DFT results

With r²SCAN+U+rVV10, we obtain for V$_2$OF$_7$ (space group No. 8) a NN V–O separation of 1.56 Å and a NN V–F separation of 1.71 Å.

With DFT-r2SCAN, we obtain for Ni$_3$Cu$_2$Ge$_2$ (space group No. 166) a PDOS(E$_F$) of nickel 3d orbitals per eV per atom of Ni of 0.52, a PDOS(E$_F$) of copper 3d orbitals per eV per atom of Cu of 0.14, a PDOS(E$_F$) of germanium 4s orbitals per eV per atom of Ge of 0.059 and a PDOS(E$_F$) of germanium 4p orbitals per eV per atom of Ge of 0.39.

Calculations on Sc2Cu2Sn (space group P4/mbm) with DFT-r2SCAN yield a 11 component of the elastic stiffness tensor in Voigt notation of 173 GPa, a 12 component of the elastic stiffness tensor in Voigt notation of 60.7 GPa, a 13 component of the elastic stiffness tensor in Voigt notation of 71.6 GPa, a 33 component of the elastic stiffness tensor in Voigt notation of 126 GPa, a 44 component of the elastic stiffness tensor in Voigt notation of 68.1 GPa and a 66 component of the elastic stiffness tensor in Voigt notation of 56.9 GPa.

Calculations on NpBPO (space group No. 26) with DFT-r2SCAN yield an enthalpy of formation of -1.38 eV per atom.

Calculations on HoCuAs2 (space group P4/nmm) with DFT-r2SCAN yield an average Bader volume of Ho of 15.6 Å^3, an average Bader volume of Cu of 12.8 Å^3 and an average Bader volume of As of 22.6 Å^3.

With DFT-r2SCAN, we obtain for CaGa4Al2 (space group Cmcm) a 450 nm reflectance of 62 %, a 550 nm reflectance of 67 %, a 633 nm reflectance of 62 % and a 650 nm reflectance of 61 %.

With DFT-r2SCAN, we obtain for Zr$_3$Al$_2$N (space group No. 213) an electric field gradient V$_{zz}$ at Zr of -9.16 ×10²¹ V/m², an EFG asymmetry parameter η at the Zr site of 0.88, an unsigned quadrupole coupling constant (QCC) of Zr of 39.0 MHz, a highest nuclear quadrupole resonance frequency of zirconium of 10.5 MHz, an electric field gradient V$_{zz}$ at Al of -1.75 ×10²¹ V/m² and an EFG asymmetry parameter η at the Al site of 0.00.

Calculations on BaMg$_5$Ge$_2$ (space group No. 71) with DFT-r2SCAN yield an interband imaginary permittivity ε″ at 3 eV of 19 and an interband imaginary permittivity ε″ at 5 eV of 3.8.